First-principles data

Calculations on an O atom (bonded to 3 Ga; 2.46 Å from the defect) at an O vacancy (charge +2; the missing O was bonded to 4 Ga; nearest metals Ga at 2.1 Å, Ga at 2.2 Å, Ga at 2.3 Å, Ga at 2.5 Å and Ga at 3.4 Å) in Ga2O3 in the amorphous state with LAK on r²SCAN geometries (remark: such values missed their lab check; a learned potential made the glass) yield a quadrupole coupling C_Q of ¹⁷O of 5.36 MHz.

Calculations on an O atom (bonded to 2 In and 2 Ga; 2.58 Å from the defect) at an O vacancy (charge +2; the missing O was bonded to 1 In and 2 Ga; nearest metals Ga at 2.1 Å, Ga at 2.2 Å, In at 2.9 Å, In at 3.3 Å and Ga at 3.4 Å) in amorphous InGaO_x (In/Ga = 1/2) with LAK on r²SCAN geometries (remark: such values missed their lab check; a learned potential made the glass) yield a quadrupole coupling C_Q of ¹⁷O of 3.78 MHz.

Calculations on an O atom (bonded to 1 In, 1 Ga and 1 Zn; to 1 In, 1 Ga and 2 Zn without the defect; 3.68 Å from the defect) at interstitial H (charge +1; as a hydroxyl; nearest metals Ga at 2.5 Å, In at 2.6 Å, Ga at 2.6 Å, In at 2.7 Å and In at 2.8 Å) in non-crystalline In–Ga–Zn oxide with [In]:[Ga]:[Zn] = 3:2:1 with r²SCAN (remark: such values missed their lab check; a learned potential made the glass) yield a quadrupole coupling C_Q of ¹⁷O of 4.40 MHz and a field-gradient asymmetry η of 0.72.

With HSE06 on r²SCAN geometries, we obtain for an O atom (bonded to 2 In and 1 Ga at 1.97 to 2.17 Å) in amorphous InGaO_x (In/Ga = 3/1) (non-defective cell, melt-quench realization 7) (remark: such values missed their lab check; a learned potential made the glass) a quadrupole coupling C_Q of ¹⁷O of 4.84 MHz.

With LAK on r²SCAN geometries, we obtain for an O atom (of a hydroxyl; neighbours Ga at 1.96 Å (which has 5 O), Zn at 2.06 Å (3 O); H at 0.969 Å; 0.97 Å from the defect) at interstitial H (charge -1; as a hydroxyl; nearest metals Zn at 2.5 Å, Ga at 2.5 Å, Ga at 2.6 Å, Zn at 2.9 Å and Ga at 3.1 Å) in non-crystalline In–Ga–Zn oxide with [In]:[Ga]:[Zn] = 1:2:1 (remark: such values missed their lab check; a learned potential made the glass; it may ionize in a larger cell; metals trap two of the electrons, and in HSE06 such forms are almost never as stable as charge +1; includes a lasting rearrangement of the glass; the sign means little, as η is near 1) a quadrupole coupling C_Q of ¹⁷O of -6.35 MHz and a field-gradient asymmetry η of 0.86.

Calculations on an O atom (bonded to 3 Ga; 3.92 Å from the defect) at an O vacancy holding one H (charge -1; as H on metal; the missing O was bonded to 3 Ga and 1 Zn; nearest metals Ga at 1.6 Å, Ga at 1.7 Å, Ga at 2.3 Å, Zn at 2.6 Å and Ga at 3.4 Å) in amorphous GaZnO_x (Ga/Zn = 5/1) with LAK on r²SCAN geometries (remark: such values missed their lab check; a learned potential made the glass; metals trap two of the electrons) yield a quadrupole coupling C_Q of ¹⁷O of 4.71 MHz.

With r²SCAN, we obtain for an O atom (bonded to 1 In, 1 Ga and 1 Zn; 2.57 Å from the defect) at an O vacancy holding two H (charge 0; as two H on metals; the missing O was bonded to 3 In and 1 Ga; nearest metals Ga at 1.9 Å, In at 2.3 Å, In at 2.4 Å, In at 2.8 Å and Zn at 3.3 Å) in amorphous InGaZnO4 with a low mass density of 5.53 g cm⁻³ (remark: such values missed their lab check; a learned potential made the glass; includes a lasting rearrangement of the glass) a quadrupole coupling C_Q of ¹⁷O of 4.88 MHz and a field-gradient asymmetry η of 0.26.

Calculations on an O atom (bonded to 4 In at 2.10 to 2.23 Å) in In2O3 in the amorphous state (non-defective cell, melt-quench realization 7) with HSE06 on r²SCAN geometries (remark: such values missed their lab check; a learned potential made the glass) yield a quadrupole coupling C_Q of ¹⁷O of 4.75 MHz.

With r²SCAN, we obtain for an O atom (bonded to 4 Zn; 3.67 Å from the defect) at an O vacancy (charge 0; the missing O was bonded to 4 Zn; nearest metals Zn at 1.4 Å, Zn at 1.4 Å, Zn at 1.7 Å, Zn at 3.1 Å and Zn at 3.4 Å) in amorphous GaZnO_x (Ga/Zn = 1/2) (remark: such values missed their lab check; a learned potential made the glass) a quadrupole coupling C_Q of ¹⁷O of 2.36 MHz and a field-gradient asymmetry η of 0.33.

Calculations on an O atom (bonded to 3 In and 1 Zn at 2.08 to 2.24 Å) in amorphous InZnO_x (In/Zn = 2/1) (non-defective cell, melt-quench realization 5) with r²SCAN (remark: such values missed their lab check; a learned potential made the glass; the sign means little, as η is near 1) yield a quadrupole coupling C_Q of ¹⁷O of -2.13 MHz and a field-gradient asymmetry η of 0.92.

Calculations on an O atom (bonded to 2 In and 1 Ga at 1.88 to 2.24 Å) in amorphous InGaO_x (In/Ga = 2/1) (non-defective cell, melt-quench realization 6) with r²SCAN (remark: such values missed their lab check; a learned potential made the glass) yield a quadrupole coupling C_Q of ¹⁷O of 4.42 MHz and a field-gradient asymmetry η of 0.81.

With LAK on r²SCAN geometries, we obtain for an O atom (bonded to 2 Ga and 1 Zn; 2.94 Å from the defect) at interstitial H (charge +1; as a hydroxyl; nearest metals Zn at 2.3 Å, Ga at 2.6 Å, Ga at 2.6 Å, Zn at 2.6 Å and Zn at 2.7 Å) in amorphous GaZnO_x (Ga/Zn = 1/1) (remark: such values missed their lab check; a learned potential made the glass) a quadrupole coupling C_Q of ¹⁷O of 5.27 MHz.

With HSE06 on r²SCAN geometries, we obtain for an O atom (bonded to 1 In, 1 Ga and 1 Zn at 1.80 to 2.08 Å) in non-crystalline In–Ga–Zn oxide with [In]:[Ga]:[Zn] = 5:1:6 (non-defective cell, melt-quench realization 5) (remark: such values missed their lab check; a learned potential made the glass) a quadrupole coupling C_Q of ¹⁷O of 4.76 MHz.

With r²SCAN, we obtain for an O atom (bonded to 1 In and 2 Ga at 1.79 to 2.02 Å) in amorphous InGaO_x (In/Ga = 1/5) (non-defective cell, melt-quench realization 3) (remark: such values missed their lab check; a learned potential made the glass) a quadrupole coupling C_Q of ¹⁷O of 5.82 MHz and a field-gradient asymmetry η of 0.16.

Calculations on an O atom (bonded to 2 Ga and 2 Zn at 1.91 to 2.07 Å) in non-crystalline In–Ga–Zn oxide with [In]:[Ga]:[Zn] = 1:4:1 (non-defective cell, melt-quench realization 5) with r²SCAN (remark: such values missed their lab check; a learned potential made the glass) yield a quadrupole coupling C_Q of ¹⁷O of 4.26 MHz and a field-gradient asymmetry η of 0.48.

With LAK on r²SCAN geometries, we obtain for an O atom (bonded to 4 Zn; 2.99 Å from the defect) at an O vacancy holding two H (charge +2; as one H on metal and a hydroxyl; the missing O was bonded to 4 Zn; nearest metals Zn at 1.9 Å, Zn at 2.0 Å, Zn at 2.4 Å, Zn at 2.7 Å and Zn at 3.5 Å) in amorphous GaZnO_x (Ga/Zn = 1/5) (remark: such values missed their lab check; a learned potential made the glass) a quadrupole coupling C_Q of ¹⁷O of -1.90 MHz.